Calculations on Cl at a vacancy trap site in Pt (Fm-3m) with r²SCAN+rVV10 on rescaled r²SCAN geometries (remark: not checked against measurements; run without spin, though r2SCAN would give the crystal moments; the small cell strains the interstitial, raising its energy) yield a log10 of the vacancy-to-host-atom ratio at which half of the chlorine is trapped at 100 °C of -48.7, a log10 of the vacancy-to-host-atom ratio at which half of the chlorine is trapped at 400 °C of -27.7 and a log10 of the vacancy-to-host-atom ratio at which half of the chlorine is trapped at 800 °C of -17.9.
With RPBE//rev-vdW-DF2, we obtain for the dissociation of adsorbed CH3NH into adsorbed CH2NH and H on the Hf/N-terminated HfN(100) surface (remark: not checked against measurements; the program warned about an electronic state) a reaction energy at infinite separation of the adsorbed species of 0.08 eV.
Calculations on iron at an interstitial site (Fe_i) in cobalt silicide CoSi2 (Fm-3m) with RPBE + defect scattering theory (remark: not checked against measurements) yield a dρ_0/dc (c → 0) of 8.62 μΩ cm per at.%.
With rev-vdW-DF2, we obtain for CH3C(C)CH2 on Mo(110) (remark: this method missed its lab check) an E_form using CH4 gas and H2 gas as references of 2.28 eV.
Calculations on the reaction BuCCH → C6H10* (in which the surface's Si-N bond parts; BuCCH = 1-hexyne) on NH2/NH-terminated amorphous Si3N4 (4.3 NH2/nm², 4.3 NH/nm²) (1.16 nm² cell) with rev-vdW-DF2//r²SCAN+rVV10 (remark: not checked against measurements; its edge-sharing tetrahedra may be unusually reactive; one patch of a glass that a learned potential made; the slab has a lower form) yield an E(adsorbed products) − E(separated reactants) of -1.66 eV.
Calculations on a single interstitial Ru atom in a-AlN (charge +3, Fermi level at mid-gap, mean over cells' lowest sites) with HSE06 on r²SCAN geometries (remark: not checked against measurements; a learned potential made the glass; charge or spin leaves the guest in some cells) yield a solution energy relative to an isolated Ru atom of -0.87 eV.
With r²SCAN+rVV10//rev-vdW-DF2, we obtain for detachment of acac from SiH2 in SiH2OC(CH3)(CHC(CH3)(O))* on Ir(111), with both fragments remaining adsorbed (acac: acetylacetonate) (remark: not checked against measurements; a pose with a barely broken bond is lower) a reaction energy at infinite separation of the adsorbed species of 0.15 eV.
Calculations on rutile TiO2 with 1 Ge for Ti in 8 formula units ((110) film clamped to the lattice of IrO2, space group Cm, the ideal rutile cell's axes a ≤ b, single domain at 0 K and fixed strain) with PBEsol (remark: the same calculation in r2SCAN+rVV10 missed its lab check; for one orientation of the dopants; the cell is polar, so this may be a frozen ferroelectric's response; undoped rutile TiO2 comes out much too soft) yield a mean static relative permittivity of 122, a through-thickness static relative permittivity of 110, a static k-value in the a direction of 110, a static dielectric tensor component εbb of 110 and a static permittivity parallel to the c axis of 145.
With r²SCAN+rVV10, we obtain for SiH2Cl2 adsorbed on W(110)-(2×1)-O with 0.5 ML O in threefold hollows (coverage 0.88 per nm², intact) (remark: at best metastable, as a reacted form is lower in r2SCAN+rVV10) a net QTAIM charge of the adsorbate of 0.01 e and a work function change upon adsorption of -0.54 eV.
With r²SCAN+rVV10, we obtain for the band of the bend of NH bonded to three Al (the 4th highest in wavenumber of 4 such; one mode per cell) at the reacting site after the step N-H* + SiMe3(NMe2) → N-SiMe3* + HNMe2 on AlN(10-10) surface with each top-layer Al capped by one NH2 and each top-layer N by one H (0.9 nm² cell) (remark: the product may have lower forms) a harmonic wavenumber of 896 1/cm and a harmonic wavenumber with deuterium substituted for hydrogen of 723 1/cm.
With r²SCAN+rVV10, we obtain for the reaction O-H* + Ru(tmm)(CO)3 → O-Ru(CO)3(tmm·H)* (Ru(tmm)(CO)3 = tricarbonyl(trimethylenemethane)ruthenium) at a full inhibitor layer of butanethiol (bound by BuSH + OH* → C4H9S* + H2O; 3.0 per nm²) on hydroxylated m-ZrO2(-111) with 4.5 bridging OH/nm² (1.33 nm² cell) (remark: not checked against measurements) a ΔE‡ relative to the separated reactants of 0.59 eV, a barrier height measured from the adsorbed state of 1.42 eV and a shift of the transition-state energy by the inhibitor, inhibited less uninhibited surface, each at its best site of 0.36 eV.
With rev-vdW-DF2//r²SCAN+rVV10, we obtain for the reaction H* + H* → H2(g) (recombinative desorption) at neighbouring atoms of two dimers in one row (Ge-H and Ge-H) on otherwise bare Ge(001)-2×1 with one B atom paired with the first atom in its dimer (2.56 nm² cell) (remark: not checked against measurements) an overall reaction energy, products separated of 0.66 eV, a reaction energy with products still adsorbed of 0.63 eV and an E_des of the gaseous product of 0.03 eV.
Calculations on intermetallic Ca2MgPd2 (Immm) (r2SCAN structure, axes a < b < c) with HSE06 yield a vF (Fermi-surface average) of 9.01 ×10⁵ m/s.
Calculations on the monocation [CoCl(H2O)5]⁺ in water solution (octahedral, quartet) with ωB97M-V/SMD//B3LYP-D4 with 12 explicit outer waters yield a total IAO charge on the outer water molecules of 0.33 e.
Calculations on gaseous TiCpMe3⁻ (doublet, anion of: (cyclopentadienyl)trimethyltitanium) with ωB97X-D3(BJ) yield a ZPE of 5.058 eV.
With PBEsol, we obtain for the band of the Si-O stretch of O bonded to two In and Si (one mode per cell) at the reacting site after the step O-H* + SiMe3(NMe2) → O-SiMe3* + HNMe2 on hydroxyl-terminated bixbyite In2O3(111) with 3.4 bridging OH groups per square nanometer (1.8 nm² cell) (remark: the product may have lower forms) an average length of the stretching bonds of 1.653 angstrom.
With LAK on r²SCAN geometries, we obtain for an O atom (bonded to 3 In and 1 Ga; 2.93 Å from the defect) at interstitial H (charge -1; as a hydroxyl; nearest metals In at 2.6 Å, Ga at 2.8 Å, Ga at 2.8 Å, In at 2.9 Å and Ga at 3.0 Å) in a-InGaO (In:Ga = 3:1) (remark: such values missed their lab check; a learned potential made the glass; it may ionize in a larger cell; metals trap two of the electrons, and in HSE06 such forms are almost never as stable as charge +1) a C_Q(¹⁷O) of 2.15 MHz.
With PBE0-D3(BJ)//ωB97X-D3(BJ), we obtain for the PF3⁺ + Pd(PF3)2 + 2e⁻ fragmentation channel of gas-phase Pd(PF3)3 under electron impact (remark: not checked against measurements) a reaction threshold energy from thermochemistry at 0 K of 12.24 eV.
With rev-vdW-DF2, we obtain for Mo_Zr defect in a free-standing 1T-ZrSe2 monolayer (remark: a lower bound, as the guest's own compounds aren't counted; not checked against measurements) an E_f (q = 0, Zr-rich, μ_Mo = μ(bcc Mo)) of 3.64 eV and an E_f (q = 0, Se-rich, μ_Mo = μ(bcc Mo)) of -0.25 eV.
With PBE0-D3(BJ)//ωB97X-D3(BJ), we obtain for the dipolar dissociation (DD) channel e + AuBr3 → Br⁻ + [AuBr2]⁺ + e (gas phase, rearranged cation) (remark: not checked against measurements; a ground state's spin is unsure) a reaction threshold energy from thermochemistry at 0 K of 7.91 eV.
With r²SCAN+rVV10, we obtain for Br adsorbed on clean Cu(100), coverage 7.9 nm⁻² (1.01 nm² cell) a mean net atomic charge (Bader) of added Br with 4 Cu neighbors of -0.44 e and a mean bonded Br-Cu interatomic distance, added Br attached to 4 Cu of 2.540 angstrom.
Calculations on V_O in a-In-Ga-Zn-O (In:Ga:Zn = 5:1:3) (168-atom sample no. 1) with DD-PBE0 + transition-state theory with r²SCAN prefactors (remark: a learned potential made the glass; not checked against measurements; a lower path may be missing) yield a log10 of the defect diffusion coefficient in cm²/s for charge state +2 at 100 °C of -19.3, a log10 of the defect diffusion coefficient in cm²/s for charge state +2 at 200 °C of -15.8, a log10 of the defect diffusion coefficient in cm²/s for charge state +2 at 300 °C of -13.6 and a log10 of the defect diffusion coefficient in cm²/s for charge state +2 at 400 °C of -12.0.
Calculations on Cl on O's site in amorphous In-Ga-Zn oxide (In:Ga:Zn = 1:1:4) (at an O site originally bonded to Ga at 1.82 Å, Zn at 1.90 Å, Zn at 1.94 Å) with HISS (remark: a learned potential made the glass; not checked against measurements; one site in one model) yield a (+/-) defect level below the bottom of the conduction band of -0.07 eV.
With r²SCAN+rVV10, we obtain for one Zr atom on defect-free freestanding single-layer 1H-MoSe2 (remark: this method missed its lab check) an energy at the penetration transition state, referenced to the free atom of -1.97 eV and a saddle-point energy for Zr permeation through the sheet, relative to bulk Zr of 3.99 eV.
Calculations on rutile TiO2 with 2 Al for Ti and 1 O vacancy in 16 formula units (lowest arrangement found, (110) film at +1% biaxial strain, space group Cm, the ideal rutile cell's axes a ≤ b) with PBEsol (remark: not checked against measurements; the rutile cell can't hold a distortion that may lower it; for one orientation of the dopants; undoped rutile TiO2 comes out much too soft; includes local shifts around the defects) yield an avg. Ti polar shift ∥ a of 0.037 angstrom, a mean polar off-centring of titanium along the b axis of 0.037 angstrom and an average Ti polar off-centering along c of 0.060 angstrom.
With ωB97M-V//ωB97X-D3(BJ), we obtain for gaseous SMe (name: methanethiyl radical) an energy of the relaxed cation relative to the cation at the neutral geometry of -0.05 eV and an energy change of the anion on relaxation from the neutral geometry of -0.05 eV.
With r²SCAN, we obtain for fluorine substituting for oxygen in amorphous indium gallium zinc oxide (In:Ga:Zn = 2:1:1) (at an O site originally bonded to Ga at 1.87 Å, In at 2.10 Å, In at 2.25 Å) (remark: a learned potential made the glass; not checked against measurements; one site in one model; in a larger cell the conduction band may take its electrons) a (+/-) defect level below the bottom of the conduction band of -1.10 eV.
Calculations on an O atom (bonded to 1 In, 1 Ga and 2 Zn; 3.21 Å from the defect) at interstitial H (charge +1; as a hydroxyl; nearest metals Ga at 2.3 Å, Zn at 2.6 Å, Zn at 2.7 Å, Ga at 2.9 Å and In at 3.1 Å) in low-density amorphous structure of InGaZnO4 at 5.53 grams per cubic centimetre with r²SCAN (remark: such values missed their lab check; a learned potential made the glass) yield a C_Q(¹⁷O) of -3.88 MHz and an electric field gradient asymmetry parameter of 0.26.
Calculations on a 4-atom Ir cluster on monolayer MoSe2 (lowest form found, unreacted with the surface) with PBEsol (remark: the same calculation in r2SCAN+rVV10 missed its lab check) yield an excess energy per atom relative to the bulk metal of 3.26 eV and an energy released per atom on forming the adsorbed cluster from free gas-phase atoms (positive if exothermic) of 5.12 eV.
With HSE06, we obtain for titanium at the aluminum position (TiAl) in gallium aluminum nitride GaAl7N8 (Cm) (an ordered alloy, on the 4b site with 4 N neighbours at a mean 1.89 Å, with the pure elements as reservoirs) (remark: a hybrid suits this metal reservoir poorly; not checked against measurements) a defect formation energy E^f for a mid-gap Fermi level of 0.26 eV, an equilibrium charge state for a mid-gap Fermi level of 1 e, a formation energy E_f of the defect with charge +1 for a Fermi level at the top of the valence band of -2.36 eV, a formation energy E_f of the defect with charge 0 for a Fermi level at the top of the valence band of 1.15 eV and a formation energy E_f of the defect with charge -1 for a Fermi level at the top of the valence band of 6.03 eV.
Calculations on MeOH adsorbed on bare α-quartz SiO2(0001), closed by siloxane bridges (coverage 0.70 per nm², intact) with r²SCAN+rVV10 yield a net QTAIM charge of the adsorbate of -0.01 e and an E_vac(after adsorption) − E_vac(before adsorption) of 0.21 eV.
Calculations on w-GaN:Sc with Sc at 41.7% of cation sites ((0001) film at +1% biaxial strain, one quasi-random Ga28Sc20N48 cell) with LDA (remark: the same calculation in r2SCAN+rVV10 missed its lab check) yield an in-plane optical dielectric constant (perpendicular to c) of 6.30 and a high-frequency dielectric constant parallel to the c axis of 6.55.